First-principles data

HSE06 predicts that v(As) (q = 0) (site 5 of 5) in monoclinic In5GaAs5Sb (Cm) (36-atom host supercell, chemical potentials taken from the elemental phases) (remark: doubtful: it includes the strain energy of another functional's geometry) has a ΔEf of 3.06 eV.
r²SCAN gives a neutral Cr vacancy in Ta2CrRu (Fm-3m) (32-atom cell, from the pure elements) a ΔEf of 1.60 eV.
r²SCAN predicts that a neutral Al vacancy in LaPd5Al2 (I4/mmm) (32-atom cell, from the pure elements) (remark: doubtful) has a ΔEf of 2.46 eV.
r2SCAN-L predicts that Sc(La) (q = 0) in cubic LaScAl2 (Fm-3m) (64-atom host supercell, chemical potentials taken from the elemental phases) (remark: doubtful: it includes the strain energy of another functional's geometry) has a ΔEf of 0.08 eV.
vdW-DF3-opt1 predicts that P(i) (q = 0) in orthorhombic tantalum pentoxide (Cmmm) (28-atom host supercell, chemical potentials taken from the elemental phases) (remark: doubtful: it includes the strain energy of another functional's geometry) has a ΔEf of 2.68 eV.
HSE06 predicts that Ge(Te) (q = 0) in hexagonal Sc10Ge3Te3 (P-62m) (32-atom host supercell, chemical potentials taken from the elemental phases) (remark: doubtful: it includes the strain energy of another functional's geometry) has a ΔEf of -0.10 eV.
HSE06 predicts that Hf(Mo) (q = 0) (site 2 of 2) in hexagonal HfMo2N3 (P6322) (36-atom host supercell, chemical potentials taken from the elemental phases) (remark: doubtful: it includes the strain energy of another functional's geometry) has a ΔEf of -2.19 eV.
PET-MAD-S 1.6 (machine-learned potential) gives Pd(Bi) (q = 0) in tetragonal TaPd6Bi (P4/mmm) (32-atom host supercell, chemical potentials taken from the elemental phases) a ΔEf of 0.02 eV.
r2SCAN+SOC gives v(Nb) (q = 0) (next to 6 Mo and 2 Rh) in monoclinic Nb6Mo5Rh (C2/m) (24-atom host supercell, chemical potentials taken from the elemental phases) (remark: doubtful: it includes the strain energy of another functional's geometry) a ΔEf of 4.32 eV.
rev-vdW-DF2 predicts that Va(V) (q = 0) (site 3 of 3) in monoclinic TaV5C6 (C2/m) (36-atom host supercell, chemical potentials taken from the elemental phases) (remark: doubtful: it includes the strain energy of another functional's geometry) has a ΔEf of 4.73 eV.
MS1 gives v(K) (q = 0) in triclinic K2B2S7 (P-1) (44-atom host supercell, chemical potentials taken from the elemental phases) (remark: doubtful: it includes the strain energy of another functional's geometry) a ΔEf of 3.79 eV.
r2SCAN+rVV10 predicts that H(i) (q = 0) in tetragonal Co8Ge (I4/mmm) (27-atom cell, Co-rich growth conditions) (remark: doubtful: it includes the strain energy of another functional's geometry) has a ΔEf of 0.35 eV.
HSE06 gives v(O) (q = 0) (next to 3 Al and 1 Mg) in rhombohedral Mg2GaAl3O8 (R3m) (56-atom host supercell, chemical potentials taken from the elemental phases) (remark: doubtful: it includes the strain energy of another functional's geometry) a ΔEf of 6.89 eV.
TPSS predicts that v(Bi) (q = 0) (site 1 of 3) in triclinic MgBi4O8 (P-1) (26-atom host supercell, chemical potentials taken from the elemental phases) (remark: doubtful: it includes the strain energy of another functional's geometry) has a ΔEf of 5.63 eV.
r²SCAN gives a neutral Ti vacancy (6-fold site) in BaTi2AlO6 (Cm) (30-atom cell, from the pure elements) (remark: doubtful: the cell, or its vacuum, may be too small for this result) a ΔEf of 4.94 eV.
GGA-PBEsol predicts that a neutral Bi-on-S antisite (3-fold site) in MnBiS2Br (C2/m) (30-atom cell, from the pure elements) (remark: not the ground state) has a ΔEf of 1.91 eV.
LDA predicts that a neutral Se-on-Pb antisite (site 2 of 5) in Mg3Pb5S7Se (Cm) (48-atom cell, from the pure elements) (remark: doubtful: it includes the strain energy of another functional's geometry) has a ΔEf of 2.07 eV.
OFR2 gives a neutral Sc vacancy in ScNi2Zn (P4/mmm) (32-atom cell, from the pure elements) (remark: doubtful: it includes the strain energy of another functional's geometry) a ΔEf of 3.40 eV.
HSE06 gives v(O) (q = 0) in cubic YAgPd6O8 (Pm-3) (32-atom host supercell, chemical potentials taken from the elemental phases) (remark: doubtful: it includes the strain energy of another functional's geometry) a ΔEf of 2.93 eV.
r²SCAN predicts that Ta(i) (q = 0) in trigonal TaNb4VC3 (P3m1) (36-atom host supercell, chemical potentials taken from the elemental phases) (remark: doubtful: a label or description may not fit the structure that was computed) has a ΔEf of 7.63 eV.
r²SCAN predicts that v(Se) (q = 0) (next to 2 Au, 2 Ba and 2 Gd) in orthorhombic BaGdAuSe3 (Cmcm) (36-atom host supercell, chemical potentials taken from the elemental phases) has a ΔEf of 1.83 eV.
MACE-MPA-0 (machine-learned potential) predicts that v(Ge) (q = 0) (next to 2 Ge and 2 Si) in triclinic Si3Ge2Sn (P1) (48-atom host supercell, chemical potentials taken from the elemental phases) (remark: doubtful: a label or description may not fit the structure that was computed) has a ΔEf of 0.68 eV.
SevenNet-l3i5 (machine-learned potential) gives P(As) (q = 0) (next to 4 In) in orthorhombic In3Ga3P4As2 (Pmm2) (24-atom host supercell, chemical potentials taken from the elemental phases) a ΔEf of -0.08 eV.
HSE06 gives a neutral Al vacancy (site 1 of 5) in Y2CuAl7 (P4mm) (30-atom cell, from the pure elements) (remark: doubtful: it includes the strain energy of another functional's geometry) a ΔEf of 0.58 eV.